First-principles data

We ran PBEsol on beta-BaHfP$_{2}$O$_{8}$ and found that its E$_{f}$ is -2.98 eV/atom.

When Mg$_{3}$Be$_{4}$STe$_{6}$ (R3m, no. 160) is calculated with r2SCAN, the E$_{f}$ is -0.74 eV/atom.

We ran PET-MAD-S 1.6 (machine-learned potential) on BaCaNH (P6$_{3}$mc, no. 186) and found that its E$_{f}$ is -0.63 eV/atom.

We ran MACE-MPA-0+D3(BJ) (machine-learned potential) on Sr$_{3}$Bi$_{2}$Te$_{6}$ (R-3m, no. 166) and found that its E$_{f}$ is -1.04 eV/atom.